Compound & Symmetry & System & Method & Remark & Result \\
\hline
O⁻ production by DEA to gas-phase AsOBr2 with AsBr2 as the neutral fragment & - & - & B2GP-PLYP-D3(BJ)//ωB97X-D3(BJ) & not checked against measurements & thermodynamic threshold energy at 0 K 1.85 eV \\
3C-carborundum & F$\bar{4}$3m & - & rev-vdW-DF2 & not checked against measurements & enthalpy of formation at 298 K (harmonic approximation) -0.268 eV atom⁻¹ \\
Al in place of Hf in the a-HfO$_2$ stack between TaN(001) electrodes, with an added 4.8 O/nm² & - & 7-fold O-coordinated site in a-HfO$_2$, 9.7 Å from the electrode's outermost plane at interface 1, 8.0×10¹³ cm⁻² & r2SCAN & one site in one model; includes a wider rearrangement of the stack; not checked against measurements & formation enthalpy at the electrode's Fermi energy, relative to fcc Al and hcp Hf metals 0.34 eV \\
the gas-phase dissociative ionization e⁻ + ZnCl2(C2H4) → ZnCl2⁺ + C2H4 + 2 e⁻ & - & - & PBE0-D3(BJ)//ωB97X-D3(BJ) & not checked against measurements & thermodynamic threshold energy at 0 K 11.79 eV \\
the reaction Ni(iPr-dad)2* → Ni(CH3CH(CH3)NCHCHNC(CH3)CH3)(iPr-dad)* + H* on Ni/Si-terminated NiSi(111) precovered with 13.0 Si per nm² & - & 1.54 nm² cell, iPr-dad: 1,4-diisopropyl-1,4-diazabutadiene & optB88-vdW//rev-vdW-DF2 & the same calculation in rev-vdW-DF2 missed its lab check on clean surfaces' barriers; the search may have missed a lower arrangement of the layer; it binds differently on the clean surface; the clean surface's cell may differ in width & transition-state energy relative to that on the clean surface, both referenced to the gas phase 0.65 eV \\
oxygen vacancy near the a-Al$_2$O$_3$/a-In$_3$GaZn$_2$O$_8$ interface & - & d = 1.4 Å from interface 2 into a-In$_3$GaZn$_2$O$_8$, first shell 1 Ga / 2 In / 1 Zn & HSE06 & one site in one model & spin-only total magnetic moment of the supercell, charge state +1 1 μ_B; minimum Ga-Zn distance across the vacancy (q = +1) 3.05 Å; maximum Hirshfeld spin moment on a single atom (In), charge state +1 0.40 μ_B \\
SiH$_2$I$_2$ on the bare cobalt (0001) surface & - & undissociated, 1.19 molecules/nm² & r²SCAN+rVV10 & this method missed its lab check; at best metastable, as a reacted form is lower in r2SCAN+rVV10 & electronic adsorption energy ΔE$_{ads}$, exothermic negative -1.15 eV \\
oxygen vacancy near the a-Al$_2$O$_3$/a-InGaZnO$_4$ interface & - & distance to interface 2 = 1.6 Å, in a-InGaZnO$_4$, nearest neighbors 2 × In, 2 × Zn & HSE06 & one site in one model & spin-only total magnetic moment of the supercell, charge state 0 0.00 μ_B; closest Zn–Zn distance across the vacancy at charge 0 2.75 Å \\
N on O's site in amorphous InGaZnO4 of low density (4.75 g/cm³) & - & at an O site originally bonded to Zn at 2.06 Å, In at 2.07 Å, In at 2.09 Å & HSE06 & a learned potential made the glass; not checked against measurements, and a related check on crystals missed; the RPA puts such levels lower in energy; one site in one model & E$_{CBM}$ - E(1+/1−) 0.86 eV \\
OH-terminated amorphous Al$_2$O$_3$ (7.2 OH nm⁻²) & - & reaction O-[C4H12NSi]* + MoO2Cl2 → O-MoOCl2(O[C4H12NSi])* at a full inhibitor layer of bis(dimethylamino)dimethylsilane (bound by SiMe2(NMe2)2 + H* → SiC4H12N* + C2H7N; 1.8 per nm²), in-plane cell area 1.11 nm² & r²SCAN+rVV10 & not checked against measurements; one patch of a glass that a learned potential made; the slab has a lower form & TS energy relative to separated reactants 0.60 eV; activation energy E$_a$ referenced to the adsorbed state 2.10 eV; reaction energy with the products still adsorbed, referenced to the separated reactants -1.02 eV \\
bare Ru(0001) & - & bis(ethylcyclopentadienyl)ruthenium adsorbed on a full inhibitor layer of pyridine (bound by pyridine → pyridine*; 2.5 per nm²), 1.57 nm² cell & optB88-vdW//r²SCAN+rVV10 & not checked against measurements & molecular adsorption energy (negative if bound) -1.06 eV \\
aluminium & Fm$\bar{3}$m & under uniaxial tension along [111], all other stress components relaxed & r2SCAN & not checked against measurements; in r2SCAN an instability sets in before the peak & engineering strain at the peak of the tensile stress–strain curve 22.5 % \\
sigma-5 (210)[001] symmetric tilt grain boundary in fcc Ir with Co impurity & - & one solute per 0.83 nm² of GB, occupying the Ir site that is most compressed & r2SCAN & this method missed its lab check & E$_{seg}$ vs. substitutional solute in bulk Ir (E$_{seg}$ < 0: segregation favored) -0.11 eV \\
Ge(100)-(2×1):OH,H with one OH and one H per dimer and the OH groups aligned along one side of the row & - & reaction O-H* + ZrCl4 → O-ZrCl3* + HCl (first ligand exchange), in-plane supercell area 1.28 nm² & r²SCAN+rVV10 & - & ZPE correction to the activation barrier, relative to the adsorbed state -0.12 eV; zero-point vibrational energy (ZPVE) correction to the TS energy, relative to the separated reactants -0.07 eV; ZPE correction to the adsorption energy of the unreacted adsorbed state 0.05 eV; zero-point vibrational contribution to the energy of reaction, from isolated reactants to isolated products -0.08 eV \\
Ga adsorbed on free-standing single-layer GaTe & - & - & dielectric-dependent range-separated hybrid r²SCAN & depends on the cell's size; such values missed their lab check & acceptor ionization energy (0/1−) 2.67 eV; E$_{CBM}$ - E(0/1−) 0.16 eV; (0/-1) charge transition level relative to the vacuum level -3.42 eV \\
adsorbed layer of I atoms on Hf/N-terminated HfN(100) & - & slab cell with a surface area of 1.03 nm² & RPBE//rev-vdW-DF2 & not checked against measurements; the program warned about an electronic state & E$_{form}$ per adsorbate (mean, 1.0 nm⁻², I2(g) reference) -2.36 eV; E$_{form}$ per adsorbate (mean, 1.9 nm⁻², I2(g) reference) -2.18 eV; E$_{form}$ per adsorbate (mean, 2.9 nm⁻², I2(g) reference) -2.07 eV; E$_{form}$ per adsorbate (mean, 3.9 nm⁻², I2(g) reference) -2.00 eV; E$_{form}$ per adsorbate (mean, 4.9 nm⁻², I2(g) reference) -1.99 eV; E$_{form}$ per adsorbate (mean, 5.8 nm⁻², I2(g) reference) -1.75 eV \\
bare W(110) surface & - & reaction HfCp2Me2 → Hf(C5H5)2Me* + Me* (HfCp2Me2 = bis(cyclopentadienyl)dimethylhafnium) at a full inhibitor layer of aniline (bound by aniline → C6H6N* + ½ H2; 2.0 per nm²), less one molecule per cell,, A = 1.48 nm², P = 10 Pa & transition-state theory on optB88-vdW//r²SCAN+rVV10 & not checked against measurements; with estimated vibrations & lg(r$_f$ / s⁻¹) per site, reverse reaction excluded, T = 250 °C 4.0 \\
MgZn2-type BaMg$_2$ & - & r2SCAN lattice parameters and atomic positions & LAK + Boltzmann transport with a constant mean free path & the same calculation in r2SCAN missed its lab check; so anisotropic that a polycrystal's value can lie far from the mean & ordinary low-field Hall coefficient R$_H$ for B ∥ a at 295 K (negative for electrons) 6.13 ×10⁻¹⁰ m³/C; 295 K low-field ordinary Hall coefficient (B along c, electrons negative, holes positive) 8.25 ×10⁻¹⁰ m³/C; direction-averaged ordinary low-field Hall coefficient R$_H$ at 295 K (negative for electrons) 6.84 ×10⁻¹⁰ m³/C \\
Al$_2$La & Fd$\bar{3}$m & aluminum monovacancy (V$_\text{Al}$) & PBEsol & the same calculation in r2SCAN missed its lab check on diffusion in compounds & migration energy ΔE$_m$ 0.87 eV; activation energy for diffusion (formation + migration), stoichiometric crystal at 300 °C 2.34 eV \\
free-standing 2H-WS$_2$ monolayer containing W_S next to V_S in the opposite S sublayer & - & - & r²SCAN+rVV10 & such values missed their lab check & E(2+/1+) - E$_{VBM}$ -0.63 eV; E$_{CBM}$ - E(2+/1+) 2.60 eV; (+2/+1) charge transition level relative to the vacuum level -6.58 eV; E(1+/0) - E$_{VBM}$ 0.42 eV; donor ionization energy (1+/0) 1.55 eV; (+1/0) charge transition level relative to the vacuum level -5.53 eV \\
diamond cubic elemental silicon & Fd$\bar{3}$m & substitutional zinc complexed with interstitial copper (Zn$_\text{Si}$–Cu$_\text{i}$), charge +1, spin 1, about C3v symmetry, nucleus: Si with 4 Si at 2.36 to 2.37 Å, 3.79 Å from the atom with the most spin, mean of 6 alike & HSE06 & the ground state is unsure; probably depends on the cell's size; the isotropic part lacks core polarization & ²⁹Si isotropic hf coupling (A$_{xx}$ + A$_{yy}$ + A$_{zz}$)/3 -4.74 MHz; axial spin-dipolar term b of the ²⁹Si A-tensor (A∥ = a$_{iso}$ + 2b) -2.28 MHz \\
amorphous In-Ga-Zn-O (In:Ga:Zn = 2:3:1) & - & O atom (bonded to 3 Ga; 3.60 Å from the defect) at interstitial H (charge -1; as a hydroxyl; nearest metals Ga at 2.4 Å, In at 2.6 Å, Ga at 2.6 Å, In at 3.0 Å and Zn at 3.1 Å) & r2SCAN & such values missed their lab check; a learned potential made the glass; metals trap two of the electrons, and in HSE06 such forms are almost never as stable as charge +1 & NQCC C_Q for ¹⁷O 5.83 MHz; η$_Q$ 0.22 \\
gaseous ZrCl3(OtBu) & - & name: (tert-butoxo)trichlorozirconium & r²SCAN-D4//ωB97X-D3(BJ) & not checked against measurements & vertical ionisation energy (VIE) 10.09 eV; adiabatic ionisation energy 9.59 eV; VEA 0.23 eV; adiabatic electron affinity E$_{ea}$ 0.92 eV; VDE of the anion 1.77 eV \\
S substituting for Co at the coincidence interface of B20 CoSi(001) with Ta-terminated WC-type TaN(0001) & - & one solute atom per 1.54 nm², matched at 8:21 surface cells, rotated by 0°, TaN strained by -0.5% and -1.5% & PBEsol & not checked against measurements; an idealized interface, with no sites tried inside the TaN; the interface was relaxed in a higher electronic state; the solute relaxes over 1 Å off that site & energy change on moving the solute from a substitutional site in bulk CoSi to the most stable segregation site -3.25 eV \\
gaseous PF2Cl⁺ & - & doublet, cation of: chlorodifluorophosphine & ωB97X-D3(BJ) & - & harmonic frequency ω_1 (of 6 modes, lowest first) 254 cm⁻¹; harmonic frequency ω_2 (of 6 modes, lowest first) 316 cm⁻¹; harmonic frequency ω_3 (of 6 modes, lowest first) 403 cm⁻¹; harmonic frequency ω_4 (of 6 modes, lowest first) 638 cm⁻¹; harmonic frequency ω_5 (of 6 modes, lowest first) 996 cm⁻¹; harmonic frequency ω_6 (of 6 modes, lowest first) 1065 cm⁻¹ \\
molybdenum mononitride & Pnma & Ru in solid solution, chemical potentials bounded by the elemental phases or spontaneous vacancy formation, competing compounds not considered & PBEsol on r²SCAN geometries & the same calculation in r2SCAN missed its lab check; the perfect host can distort, which makes this less sure; this route is in doubt & Mo-rich equilibrium activation enthalpy of diffusion via V_Mo, with its most stable site as the zero of energy 3.95 eV; activation energy for Mo-vacancy-mediated diffusion at equilibrium under N-rich conditions, referenced to the most stable site 2.88 eV \\
cation–anion codoped Pca2₁ Hf$_{0.5}$Zr$_{0.5}$O$_2$ (Nb on 12.5% of cation sites, N on 6.25% of anion sites) & - & 0 GPa, Hf$_{14}$Zr$_{14}$Nb$_4$O$_{60}$N$_4$ quasirandom supercell, single configuration & LDA & not checked against measurements & VRH bulk modulus 235 GPa; modulus of rigidity (Hill average) 115 GPa \\
electron-impact ion-pair formation from gas-phase SiFCl$_2$I giving SiFClI⁺ and Cl⁻ & - & - & PBE0-D3(BJ)//ωB97X-D3(BJ) & not checked against measurements & thermodynamic threshold energy at 0 K 8.94 eV \\
amorphous In-Zn oxide (In:Zn = 5:1) & - & Zn atom (neighbours O at 1.97, 2.02, 2.07 and 2.08 Å; H at 1.70 Å; nearest metal Zn at 2.76 Å; 1.7 Å from the defect) at an O vacancy holding two H (charge +1; as two H on metals; the missing O was bonded to 3 In; nearest metals In at 2.1 Å, In at 2.1 Å, In at 2.2 Å, Zn at 3.3 Å and Zn at 3.4 Å) & r2SCAN & a learned potential made the glass; the structure isn't a minimum in HSE06; this form is never the stable one in HSE06 & integrated s spin density within the atom's PAW sphere -0.012 electrons; on-site p spin magnetisation within the PAW radius 0.003 electrons; net spin of d character in the atom's projector augmented-wave sphere 0.079 electrons \\
MnP-type NiSi(010) under a thin melt-quenched Al2O3 layer & - & layer of 48 atoms per nm², mean of 2 samples, 114 Å² surface cell & PBEsol + Boltzmann transport & the same calculation in r2SCAN missed its lab check on pure metals; a learned potential made the layer & complement of the specularity parameter, 1 - p (0 for specular scattering) 0.906; surface-scattering contribution to the resistivity–thickness product per surface, thick-film limit, averaged over current directions 19.70 μΩ cm nm; resistivity increase due to surface scattering times film thickness, per surface, for thick films carrying current along [100] 15.43 μΩ cm nm; resistivity increase due to surface scattering times film thickness, per surface, for thick films carrying current along [001] 23.97 μΩ cm nm \\
Y- and Nb-codoped o-HfO$_2$ (Pca2₁), Y at 6.25% and Nb at 6.25% of the cation sublattice & - & (001) film, ε$_{xx}$ = ε$_{yy}$ = +2%, single SQS cell (Hf$_{28}$Y$_2$Nb$_2$O$_{64}$) & r²SCAN+rVV10 & - & mean Bader net atomic charge on yttrium 2.26 e; mean Bader net atomic charge on hafnium 2.73 e; mean Bader net atomic charge on niobium 2.87 e; mean Bader net atomic charge on oxygen -1.36 e \\
perovskite cell of 8 BaTiO$_3$ units with 1 of its titanium atoms replaced by hafnium & - & equilibrium R3m lattice, pseudocubic axes a, b, c from shortest to longest & r²SCAN+rVV10 & not checked against measurements; includes local shifts around the defects & mean polar off-centring of titanium along the a axis 0.105 Å; site-averaged Ti polar displacement δ$_b$ 0.105 Å; mean Ti polar displacement along the c axis 0.105 Å \\